Computed values

[r2SCAN] monoclinic Ni3Te2Se4 (201) [#12], terminated by Te over Ni: workfunction = 4.98 eV
[r2SCAN] WNiP [P-62m], (0001) surface, ending in Ni3P2 over W3P: workfunction = 4.87 eV
[r2SCAN] Mg2Ga5 [I4/mmm], (100) surface, ending in 3 Ga over MgGa: workfunction = 4.40 eV
[r2SCAN] orthorhombic PtSrBa2 (001) [#52], terminated by Pt over 2 Ba: workfunction = 2.31 eV
[r2SCAN] BaSrAg2 [Amm2], (100) surface, ending in half a plane of SrAg over BaAg: workfunction = 2.90 eV
[r2SCAN] trigonal Al2NbTi3C2 (0001) [#156], terminated by Ti over C and Nb: workfunction = 4.58 eV
[r2SCAN] hexagonal Ta3SiC2 (0001) [#194], terminated by Si over Ta: workfunction = 5.83 eV
[r2SCAN] monoclinic Ir3BiBa2O12 (100) [#12], terminated by 2 O (out of BaO5) over O: workfunction = 6.35 eV
[r2SCAN] monoclinic NiFeP6 (110) [#12], terminated by half a layer of P over 2 P: workfunction = 5.00 eV
[r2SCAN] Y3Ir2 [I4/mcm], (101) surface, ending in Y over Ir: workfunction = 3.22 eV
[r2SCAN] VGa [P4/mmm], (100) surface, ending in half a plane of V over Ga: workfunction = 4.04 eV
[r2SCAN] orthorhombic Ga2PtSc (001) [#63], terminated by Ga over ScPt: workfunction = 4.30 eV
[r2SCAN] orthorhombic TiGeSi (001) [#63], terminated by half a layer of TiGeSi over TiGeSi: workfunction = 4.57 eV
[r2SCAN] rhombohedral Ta6C3N (10-10) [#146], terminated by Ta6C3N over Ta6C3N: workfunction = 4.02 eV
[r2SCAN] tetragonal Pd2CaP2 (001) [#139], terminated by P over Ca: workfunction = 4.37 eV
[r2SCAN] MgHf3N4 [Pm-3m], (210) surface, ending in MgHfN2 over Hf2N2: workfunction = 2.52 eV
[r2SCAN] tetragonal PtMgLaGe2 (103) [#119], terminated by Mg over Ge: workfunction = 3.48 eV
[r2SCAN+rVV10] monoclinic GeTe2 (110) [#15], terminated by Te over Te and 2 Ge: workfunction = 5.14 eV
[r2SCAN] tetragonal Sn3La5 (100) [#140], terminated by La over Sn: workfunction = 3.27 eV
[r2SCAN] tetragonal CuZr2Sb3 (101) [#115], terminated by Sb over Sb and Zr: workfunction = 4.71 eV
[r2SCAN] tetragonal GaIr2SrSi (112) [#129], terminated by Si over Ir: workfunction = 3.72 eV
[r2SCAN] hexagonal PtMg2Si (10-10) [#194], terminated by half a layer of Si over Mg2Pt: workfunction = 4.24 eV
[r2SCAN] orthorhombic Ir5Sr2B4 (001) [#69], terminated by 2 Ir over Sr: workfunction = 4.26 eV
[r2SCAN] tetragonal Al5Ni2Zr (001) [#139], terminated by 2 Al over Ni: workfunction = 3.84 eV
[r2SCAN] cubic Ir3Ba2O9 (100) [#197], terminated by half a layer of Ba over half a layer of O, half a layer of O, half a layer of Ba and IrO2: workfunction = 3.14 eV
[r2SCAN] orthorhombic Zr4N (001) [#64], terminated by N over Zr: workfunction = 4.30 eV
[r2SCAN] rhombohedral GaNb2C (10-11) [#160], terminated by Nb over Ga: workfunction = 3.68 eV
[r2SCAN] tetragonal Cr2B (110) [#140], terminated by 2 Cr over Cr: workfunction = 4.84 eV [experiment: Cr2B (phase not stated): work function = 2.58 eV (298 K)]
[r2SCAN] Ca5MgIn4 [P4/mmm], (100) surface, ending in In (out of MgIn4) over 5 Ca: workfunction = 3.29 eV
[r2SCAN] BaMo2(PO4)3 [R-3c], (10-11) surface, ending in PO2 over O: workfunction = 5.26 eV
[r2SCAN] tetragonal ZrS (101) [#109], terminated by half a layer of S over Zr: workfunction = 3.89 eV
[r2SCAN] orthorhombic Zn11Gd3 (011) [#71], terminated by Zn over Zn and GdZn: workfunction = 3.67 eV